formula; symmetry; theory; remark; net magnetic moment μ [μ_B/atom]
Tl2NiGeO5; C2/m, #12; r²SCAN+U; the magnetic order is undecided; 0.00
Ca3ScAlSb4; R3c, #161; DFT (r2SCAN); -; 0.00
ScHf(CN2)2N; P63/mmc, #194; r²SCAN+rVV10; -; 0.00
Ta3Bi5; P21/m, #11; r²SCAN+rVV10; -; 0.00
SrPbHf2O6; Pmn21, #31; DFT (r2SCAN); -; 0.00
Nb3P4; P21/c; r²SCAN+rVV10; -; 0.00
HfAgSn2; C2; DFT (r2SCAN); -; 0.00
V5CrGa3N3; C2/m, #12; DFT (r2SCAN); -; 0.00
CdAs2; I4122; r²SCAN+rVV10; -; 0.00
Cu2RuO5; C2/c; DFT (r2SCAN); -; 0.03
Co3AsP; Amm2, #38; r²SCAN+rVV10; -; 0.00
Nb8Co4C9; C2/m, #12; DFT (PBEsol); -; 0.00
TiMo3Sn2; P3m1, #156; DFT (r2SCAN); the magnetic order is undecided; 0.03
InNbO3; Pca21, #29; r²SCAN+rVV10; -; 0.00
K3SrF5; Cmcm; DFT (r2SCAN); -; 0.00
Nd2TiVO6; C2/c; DFT (r2SCAN); 4f moments left out; 0.00
BaScF; P4mm, #99; DFT (r2SCAN); the magnetic order is undecided; 0.13
La2PdAs2; P63/mmc; DFT (r2SCAN); -; 0.00
Hf3ZrCrFeAl6; R3m, #160; DFT (r2SCAN); the magnetic order is undecided; 0.33
In3NbS6; P1; r²SCAN+rVV10; the magnetic order is undecided; 0.00
Ni2ZrO4; P-4m2, #115; r²SCAN+U; -; 0.00
MgZr2SnO6; P-1, #2; r²SCAN+rVV10; -; 0.00
TiCrSi2; Pmn21, #31; DFT (r2SCAN); -; 0.50
Na2Mg3Pb2; P21/m, #11; DFT (r2SCAN); -; 0.00
BiCuTiO4; Pc, #7; r²SCAN+rVV10; -; 0.00
LaY2GaO6; Cc, #9; DFT (r2SCAN); -; 0.00
half-Heusler TiRhSb; -; DFT (r2SCAN); -; 0.00
MoMnSb2; P21/m, #11; r²SCAN+rVV10; -; 0.00
NiCr2ZrO6; Pc; r²SCAN+U; -; 0.10
Al3O4; P1, #1; DFT (r2SCAN); -; 0.00
Sr2Pd2O5; P21/m; DFT (r2SCAN); -; 0.00
CuWO3(NO3); P-62m, #189; r²SCAN+rVV10; -; 0.00